At the r2SCAN level, an O atom (bonded to 1 In, 1 Ga and 2 Zn; 3.62 Å from the defect) at an O vacancy holding one H (charge -1; as H on metal; the missing O was bonded to 1 In, 1 Ga and 2 Zn; nearest metals Ga at 1.7 Å, Zn at 2.0 Å, Zn at 2.4 Å, In at 3.1 Å and Ga at 3.2 Å) in amorphous InGaZnO4 (remark: such values missed their lab check; a learned potential made the glass; it may ionize in a larger cell; metals trap two of the electrons, and in HSE06 such forms are almost never as stable as charge +1) shows an oxygen-17 quadrupolar coupling C_Q of 2.79 MHz and a quadrupole asymmetry parameter η of 0.21.